Computed values

## Zn-doped cubic BN (F-43m) with 6.25% of the B sites substituted (5.3×10²¹ cm⁻³), regularly spaced neutral dopants, constrained to the pristine r2SCAN cell, no SO coupling
r²SCAN results
remark: not checked against measurements; its carriers are neither clearly free nor bound; the valence band edge is ill-defined
shift on doping of the lowest level into which the valence band edge splits: -0.973 eV
spectral weight of the lowest level into which the valence band edge splits: 30 %
shift on doping of the second-lowest level into which the valence band edge splits: 0.512 eV
spectral weight of the second-lowest level into which the valence band edge splits: 61 %

## S-doped 4H-SiC (P6₃mc, 1.56% of Si sites substituted, 7.6×10²⁰ cm⁻³), ordered neutral dopant array, h-type site with 4 carbon neighbours, undoped r2SCAN cell, mirror (m) site symmetry, no spin-orbit coupling
LAK on r2SCAN geometries results
remark: not checked against measurements; another form is close in energy, and other methods may prefer it
shift on doping of the lowest level into which the valence band edge splits: -0.333 eV
spectral weight of the lowest level into which the valence band edge splits: 10 %
shift on doping of the second-lowest level into which the valence band edge splits: -0.017 eV
spectral weight of the second-lowest level into which the valence band edge splits: 48 %
shift on doping of the third-lowest level into which the valence band edge splits: 0.137 eV
spectral weight of the third-lowest level into which the valence band edge splits: 34 %

## diamond (Fd-3m) with 1.56% of the C atoms replaced by Sb (2.8×10²¹ cm⁻³), regularly spaced neutral dopants, constrained to the pristine r2SCAN cell, no SO coupling
HSE06 on r2SCAN geometries results
remark: not checked against measurements
shift on doping of the lowest level into which the valence band edge splits: -1.782 eV
spectral weight of the lowest level into which the valence band edge splits: 8 %
shift on doping of the second-lowest level into which the valence band edge splits: 0.142 eV
spectral weight of the second-lowest level into which the valence band edge splits: 88 %

## N-site-doped GaN (P63mc, [Sb]/([Sb]+[N]) = 2.78%, N_Sb = 1.2×10²¹ cm⁻³), regularly spaced neutral dopants, constrained to the pristine r2SCAN cell, no SO coupling
TASK on r2SCAN geometries results
remark: not checked against measurements
shift on doping of the lowest level into which the valence band edge splits: -0.158 eV
spectral weight of the lowest level into which the valence band edge splits: 76 %
shift on doping of the second-lowest level into which the valence band edge splits: 1.203 eV
spectral weight of the second-lowest level into which the valence band edge splits: 17 %

## Cd-doped SiGe (F-43m, 3.7×10²⁰ cm⁻³, 1.56% of Ge sites substituted), ordered alloy, periodically repeated neutral dopants, lattice constants fixed at the undoped r2SCAN values, no SOC
TASK on r2SCAN geometries results
remark: not checked against measurements; its carriers are neither clearly free nor bound; the valence band edge is ill-defined
shift on doping of the lowest level into which the valence band edge splits (minority spin): -0.314 eV
spectral weight of the lowest level into which the valence band edge splits (minority spin): 38 %
shift on doping of the second-lowest level into which the valence band edge splits (minority spin): 0.314 eV
spectral weight of the second-lowest level into which the valence band edge splits (minority spin): 60 %

## crystalline SiGe (F-43m) containing 6.25 Mn_Ge impurities per hundred Ge sites (1.5×10²¹ cm⁻³), ordered alloy, periodically repeated neutral dopants, lattice constants fixed at the undoped r2SCAN values, no SOC
TASK on r2SCAN geometries results
remark: not checked against measurements; its carriers are neither clearly free nor bound; the valence band edge is ill-defined
shift on doping of the lowest level into which the valence band edge splits (majority spin): -0.708 eV
spectral weight of the lowest level into which the valence band edge splits (majority spin): 33 %
shift on doping of the second-lowest level into which the valence band edge splits (majority spin): 0.803 eV
spectral weight of the second-lowest level into which the valence band edge splits (majority spin): 62 %